DFT results

r2SCAN with spin-orbit coupling run on In2 Se4 Te1 (I4/m), temperature: 300, doping: 20 finished: inertial (conductivity) effective mass at 300 K with 10²⁰ electrons/cm³ = 0.29 m₀, power factor S²σ at optimal electron doping at 300 K for a relaxation time of 10 fs = 7.8 μW/(cm K²), n-type PF_max (best axis, 300 K, τ = 10 fs) = 8.0 μW/(cm K²), transport effective mass of holes for p = 10²⁰ cm⁻³ at 300 K = 1.65 m₀, (S²σ)_max for hole doping (CRTA, τ = 10 fs, T = 300 K) = 37.6 μW/(cm K²), maximum p-type power factor along the best axis at 300 K (τ = 10 fs) = 45.6 μW/(cm K²)
r²SCAN run on As1 Be36 C36 N71 (Fmm2) finished: ρ = 2.19 g/cm^3, formation energy with respect to competing phases = 85 meV/atom, energy of cohesion = 5.73 eV/atom
a learned potential, on a structure that the potential relaxed and DFT didn't run on Ca1 Cu8 Ho8 Pb7 (Fmm2) finished: MLIP-relaxed volume (no DFT relaxation) = 22.18 Å3/atom, MLIP formation energy (MLIP-relaxed structure, no DFT relaxation) = -0.332 eV/atom, MLIP energy above competing phases (MLIP-relaxed structure, no DFT relaxation) = 157 meV/atom
HSE run on ScAlN2 (Pmc21) finished: calculated minimum direct band gap = 4.30 eV, ρ = 3.43 g/cm^3, formation energy with respect to competing phases = 195 meV/atom
r2SCAN+rVV10 run on AgMg2GaS4 (Pmn21) finished: E_form = -1.1 eV/atom
r2SCAN+rVV10 run on Ge1 K2 Te4 Zn1 (I-42m), (110) face finished: E_vac − E_VBM = 3.3 eV
r2SCANh run on ordered Sc0.9375In0.0625WN3 (R3) finished: atomic volume = 12 Å3/atom
a calculation of effective masses (r2SCAN on HSE06's structure, without spin-orbit coupling) run on ordered CdSn0.5Si0.5P2 (I-4) finished: effective electron mass mn* in the direction of lowest mass = 0.15 m₀, m*e along the heaviest axis = 0.22 m₀, electron density-of-states effective mass = 0.16 m₀, splitting between the lowest and next conduction bands at the conduction band minimum = 0.29 eV, minimum energy separation to the next conduction band for states near the CBM = 0.23 eV, energy of the lowest opposite-spin conduction state above the conduction band minimum = 0.00 eV
r2SCAN+rVV10 run on Ca1 Ge1 I4 (C2/m), (100) face finished: electron affinity (semilocal DFT) = 3.59 eV, VBM depth below vacuum (semi-local functional) = 6.12 eV
r²SCAN run on Bi1 Ga2 Sb1 (I-42d) finished: magnetization M = 0.0 μB/atom
a hydrogen-like model (on r2SCAN+rVV10's band mass) run on ordered Mg0.2Hg0.8S (I-4m2), interstitial H (H_i) (remark: a hydrogen-like estimate) finished: trap depth of the deepest defect level, relative to the nearest band edge = 0.01 eV, donor ionisation energy (EC − ED) = 0.01 eV
r²SCAN run on ordered ZnSn0.5Ge0.5As2 (I-4) finished: elastic shear modulus = 39 GPa, Young's modulus E = 98 GPa
r²SCAN run on As3 Si1 Ti2 (P-4m2) finished: B0 = 127 GPa
r²SCAN run on Ga11 La6 O28 Ta1 (C2), (11-1) face (remark: perhaps lowered by a distortion) finished: E_surf = 1.2 J m-2
the study of a defect (r2SCAN, against HSE06's band edges, with one trapped carrier's self-interaction removed) run on weberite-type La3TaO7 (Cmcm), interstitial Be (Be_i) finished: ΔHf of the defect at EF = E_VBM + Eg/2 in its most favorable growth limit = -1.22 eV, interstitial formation energy at mid-gap (elemental reference) = -2.18 eV
r2SCAN+U run on monoclinic ErNiO3 (remark: 4f moments left out) finished: magnetization M = 0.2 μB/atom
r2SCAN+rVV10 run on Cd2 Mg1 Te3 (I-4m2), (116) face finished: E_surf = 0.4 J m-2
r2SCAN+rVV10 run on SiAs (P63/mmc) finished: elastic shear modulus = 26 GPa, Young's modulus E = 64 GPa
r²SCAN run on ordered Ba0.25Ca0.75TiO3 (P4/mmm) finished: E_form = -3.4 eV/atom
r2SCANh run on Cu7 In9 S16 (I-4), without spin polarization finished: calculated energy gap = 0.1 eV
r2SCAN+rVV10 run on S3 Si1 Th4 (I4/mmm) finished: atomic volume = 24 Å3/atom
r2SCAN+rVV10 run on Ga1 Sb1 Sr4 (Pmn21), (110) face finished: vacuum work function = 2.6 eV
r²SCAN run on Gd1 In2 Rh1 (Cmcm) finished: magnetization M = 1.9 μB/atom
r²SCAN run on Co3 Ge1 Mn2 (P-3m1) finished: spin polarization P of the electric current (P < 0 for minority spin) = 98 %, ħω_p (minimum over directions) = 2.83 eV, highest Drude plasma frequency along any direction = 3.07 eV, resistivity–MFP product = 19.2 10⁻¹⁶ Ω m², (ρλ)_min (best transport axis) = 17.8 10⁻¹⁶ Ω m², resistivity–mean free path product along the least favorable axis = 19.9 10⁻¹⁶ Ω m²